Simulation summary

monoclinic Sr2ScMoO6 [P2_1/c, #14] by r2SCAN+U => ⟨μ_spin(Mo)⟩ including induced moments 1 Bohr magnetons
tetragonal Co8In [I4/mmm, #139] by DFT-r2SCAN => interband part of Im ε(ω) at a photon energy of 3 eV 13, interband part of Im ε(ω) at a photon energy of 5 eV 4.9
orthorhombic SrZrBi3 [Pbcm, #57] by r2SCAN+rVV10 => 4d-projected local density of states at the Fermi level per eV per strontium atom 0.34, 4d-projected local density of states at the Fermi level per eV per zirconium atom 1.02, 6s-projected local density of states at the Fermi level per eV per bismuth atom 0.030, 6p-projected local density of states at the Fermi level per eV per bismuth atom 0.44
hexagonal LiLa3SiS7 [P6_3, #173] by DFT-r2SCAN => electron effective mass m* 1.10 m₀
tetragonal Gd2InGe2 [P4/mbm, #127] by DFT-r2SCAN (remark: metallic, and in good metals electrons carry most of the heat) => Pugh's ductility index (B/G) 1.85, longitudinal wave speed c_L 3.82 km s⁻¹, S-wave velocity V_S 2.14 km s⁻¹, average speed of sound 2.38 km s⁻¹, Debye temperature (Θ_D) 248 K, theoretical minimum κ_L 0.55 W/(m K)
monoclinic Nb2VW8 [C2/m, #12] by DFT-r2SCAN => stiffness coefficient c11 473 GPa, stiffness coefficient c12 180 GPa, stiffness coefficient c13 185 GPa, stiffness coefficient c22 480 GPa, stiffness coefficient c23 180 GPa, stiffness coefficient c33 470 GPa
FrCuPaS3 [Cmcm] by r2SCAN+rVV10 => average partial charge on francium by Bader partitioning 0.83 e, average partial charge on copper by Bader partitioning 0.44 e, average partial charge on protactinium by Bader partitioning 2.19 e, average partial charge on sulfur by Bader partitioning -1.15 e
CsKBiO3 [C2/c] by DFT-r2SCAN => 6s-projected local density of states at the Fermi level per eV per bismuth atom 0.26, 6p-projected local density of states at the Fermi level per eV per bismuth atom 0.007, 2p-projected local density of states at the Fermi level per eV per oxygen atom 0.25
OsSi4As4 [P1] by DFT-r2SCAN => hull distance 36 meV per atom, crystal binding energy relative to isolated atoms 4.45 eV atom⁻¹, D_calc 5.89 g/cm³, E_form (SOC) -0.193 eV atom⁻¹
trigonal Ra3SrBi2O9 [P-3m1, #164] by DFT-r2SCAN => ⟨V_Bader⟩(Ra) 27.4 Å³, ⟨V_Bader⟩(Sr) 14.9 Å³, ⟨V_Bader⟩(Bi) 12.5 Å³, ⟨V_Bader⟩(O) 14.9 Å³
tetragonal Cs2CaMgAs2 [P-4m2, #115] by r2SCAN+rVV10 => cesium 5p occupation number per atom 6.0, centre of gravity of the occupied Cs 5p states with respect to the top of the valence band -9.14 eV, arsenic 4s occupation number per atom 1.8, centre of gravity of the occupied As 4s states with respect to the top of the valence band -8.83 eV, arsenic 4p occupation number per atom 4.9, centre of gravity of the occupied As 4p states with respect to the top of the valence band -0.69 eV
orthorhombic CsNaC2 [Pbcm, #57] by r2SCAN with spin–orbit coupling => valence-band spin splitting 0.00 meV, k-linear spin-splitting coefficient of the valence band 0.00 eV Å, CB spin splitting 0.00 meV, conduction band spin splitting parameter α_c 0.00 eV Å